formula & system & method & remark & result \\
\hline
F/Al(100) at a coverage of 12.6 atoms/nm² & recoil ejection of F from the surface, kick along the outward normal to the F atom, which has 2 F-Al bonds to the surface and is outermost, 1.27 nm² cell at 0 K, one trajectory after a recoil of 9.717 eV & r2SCAN molecular dynamics & the fragment may still share charge with the slab where its flight was stopped & restoring force on F at 5.56 fs 4.12 eV/Å; restoring force on F at 11.84 fs 3.90 eV/Å; restoring force on F at 17.94 fs 2.93 eV/Å; restoring force on F at 26.51 fs 1.98 eV/Å; restoring force on F at 36.59 fs 1.08 eV/Å; restoring force on F at 46.11 fs 0.67 eV/Å \\
Si(110) with singly terminated top-layer atoms (9.6 per nm² carrying F instead of H, any others keeping H) & recoil ejection of F from the surface, kick along the outward normal to the F atom, which has 1 F-Si bond to the surface and lies 0.05 Å below the highest atom, 1.25 nm² cell at 0 K, one trajectory after a recoil of 7.238 eV & r2SCAN molecular dynamics & - & restoring force on F at 6.52 fs 3.95 eV/Å; restoring force on F at 14.16 fs 3.32 eV/Å; restoring force on F at 23.58 fs 2.57 eV/Å; restoring force on F at 35.4 fs 1.40 eV/Å; restoring force on F at 49.9 fs 0.81 eV/Å; restoring force on F at 70.04 fs 0.40 eV/Å \\